Calculated properties

Crystal  Space group  Case  Functional  Remark  q_min (lowest stable charge state) [e]
α-Ga2O3  No. 167  silver interstitial  DD-RSH-CAM  a lower state may be missing; this method missed its lab check  0.00
Ge4 S1 Se3  No. 2  titanium substitutional on germanium, chemically ordered alloy, 2i lattice site, coordination shell of 1 S and 2 Se with mean radius 2.53 Å  hybrid DFT (HSE06)  a charge may not be stable; a further charge may be stable; this method missed its lab check  -2
rhombohedral YOF  R-3m  interstitial Au  r²SCAN with HSE06 band edges  a lower state may be missing; the guest may have taken a host atom's site; a further charge may be stable  -1
Al2 As1 Sb1  No. 115  oxygen interstitial, atomically ordered alloy  r²SCAN+rVV10 with HSE06 band edges  a lower state may be missing  -2
normal spinel MgAl2O4  -  gold substitutional on magnesium  DD-RSH-CAM  a further charge may be stable; this method missed its lab check  -1
ferroelectric LiNbO3  R3c  interstitial Pt  hybrid DFT (HSE06)  a lower state may be missing; a further charge may be stable; this method missed its lab check  -2
Al3 As4 In1  No. 215  platinum substitutional on indium, atomically ordered alloy  hybrid DFT (HSE06)  a charge may not be stable  -3
MgZnO2  Pmc21  Ta on Zn's site, an ordered alloy  r²SCAN with HSE06 band edges  a further charge may be stable  1
galena (PbS)  No. 225  molybdenum interstitial  DD-RSH-CAM  a lower state may be missing; a further charge may be stable; this method missed its lab check  0.00
zinc-blende BN  -  silver interstitial  DD-RSH-CAM  a lower state may be missing; the guest may have taken a host atom's site; this method missed its lab check  -3
2H-MoSe2  P63/mmc  Cu on Mo's site  r²SCAN+rVV10 with HSE06 band edges  this method missed its lab check  -2
Al1 As8 Ga7  No. 216  tungsten substitutional on gallium, ordered compound, not a random alloy, Wyckoff site 4a, 4 × As at d_avg = 2.46 Å  hybrid DFT (HSE06)  a charge may not be stable  -1
cubic La2O3  Ia-3  interstitial Ag  hybrid DFT (HSE06)  a further charge may be stable; a lower state may be missing; the carriers may be the host's own; a charge may not be stable; this method missed its lab check  -1
orthorhombic SrBi2Ta2O9  No. 36  indium substitutional on bismuth  hybrid DFT (HSE06)  a further charge may be stable; a lower state may be missing  -2
cubic Y2O3  -  manganese interstitial  DD-RSH-CAM  a lower state may be missing; a charge may not be stable; the carriers may be the host's own; this method missed its lab check  -3
cubic Sc2O3  No. 206  tungsten substitutional on scandium, Wyckoff 8a site, 6-fold coordinated by O, mean neighbour distance 2.12 Å  r²SCAN with HSE06 band edges  a charge may not be stable  -2
PbZrO3  Pbam  interstitial Ru  r²SCAN with HSE06 band edges  a lower state may be missing; a charge may not be stable; a further charge may be stable  -4
Al3 Ga1 P4  No. 215  ruthenium substitutional on gallium, atomically ordered alloy  DD-RSH-CAM  a charge may not be stable  -2
luzonite Ga3AlAs4  -  tantalum substitutional on gallium, atomically ordered alloy  hybrid DFT (HSE06)  -  0.00
rhombohedral Sb2Te3  R-3m  Pd on Sb's site  hybrid DFT (HSE06)  a charge may not be stable; a lower state may be missing; a further charge may be stable; this method missed its lab check  -3
Hf1 O4 Zr1  No. 65  rhenium substitutional on zirconium  DD-RSH-CAM  a charge may not be stable; the carriers may be the host's own  -3
Al1 As4 In3  No. 215  niobium substitutional on aluminum, atomically ordered alloy  r²SCAN+rVV10 with HSE06 band edges  -  0.00
Si2CN4  Aea2  Fe on C's site  r²SCAN with HSE06 band edges  the carriers may be the host's own; a charge may not be stable; this method missed its lab check  -3
rhombohedral AlF3  -  vanadium substitutional on aluminum  hybrid DFT (HSE06)  a further charge may be stable; this method missed its lab check  -1
LiNbO3-type LiTaO3  -  platinum interstitial  r²SCAN with HSE06 band edges  a lower state may be missing; a further charge may be stable  -2